{"compound": "SrMoWS₆", "space_group": "C2/m", "method": "PBEsol", "remark": "doubtful", "reciprocal of the direction-averaged inverse hole effective mass [m_0]": 0.655}